Calculated properties

Task: estimate the PW6B95-D3(BJ)//ωB97X-D3(BJ) result for the protonolysis reaction SiCl(CH3)3(g) + HI(g) → SiI(CH3)3(g) + HCl(g).
Answer: H(products) − H(reactants) at 298 K 15.5 kJ mol⁻¹

Q: What does PBE0-D3(BJ)//ωB97X-D3(BJ) give for the gas-phase oxidative addition Rh(C2H4)2(acac) + H2 → RhH2(C2H4)2(acac) (acac: acetylacetonate) (remark: the same calculation in ωB97M-V missed its lab check on transition metals' reaction enthalpies)?
A: The H(products) − H(reactants) at 298 K is 32.6 kJ mol⁻¹.

Task: estimate the r²SCAN-D4//ωB97X-D3(BJ) result for the gas-phase addition MoOCl4 + N2H4 → Mo(NH2NH)(OH)Cl4 (remark: not checked against measurements).
Answer: H(products) − H(reactants) at 298 K -32.8 kJ mol⁻¹

Q: What does r²SCAN-D4//ωB97X-D3(BJ) give for the gas-phase reaction CH3C(O)OH + SiCl(OSiH3)3 → HCl + Si(OSiH3)3(OC(O)(CH3)) (second reactant: a molecular model of a chloride; surface modeled: silica) (remark: not checked against measurements)?
A: The H(products) − H(reactants) at 298 K is -13.7 kJ mol⁻¹.

Task: estimate the ωB97M(2)//PBE0-D3(BJ) result for the gas-phase reaction CH3N(CH3)CH2CHNCH3 → HN(CH3)2 + CH2CHNCH2 (remark: not checked against measurements).
Answer: 298 K enthalpy of reaction 86.5 kJ mol⁻¹

Task: estimate the CCSD(T)//PBE0-D3(BJ) result for the gas-phase reaction Co(MeCp)2 + NH3 → Co(MeCp)(NH2) + MeCpH (remark: not checked against measurements; a ground state's spin is unsure; a large T1 diagnostic).
Answer: molar enthalpy of reaction, Δ_rH_m, at 298 K 188.7 kJ mol⁻¹

Task: estimate the CCSD(T)//PBE0-D3(BJ) result for the gas-phase reaction CH3NCHC(CH2)OH → CH3NCHCCH + H2O (remark: not checked against measurements).
Answer: 298 K enthalpy of reaction 146.1 kJ mol⁻¹

Q: What does ωB97M(2)//PBE0-D3(BJ) give for the gas-phase reaction WOCl → WO + Cl (remark: spin-orbit coupling is treated only roughly; a ground state's spin is unsure)?
A: The 298 K enthalpy of reaction is 439.8 kJ mol⁻¹.